First-principles data

| Formula | Symmetry | Theory | E_f [eV per atom] |
|---|---|---|---|
| Mn2CrS3 | Ibam, no. 72 | r²SCAN | -1.00 |